First-principles data

[HSE06] BeCu₂ZrS₄ (space group P1): ΔE relative to the I-42m configuration = -22.79 meV atom⁻¹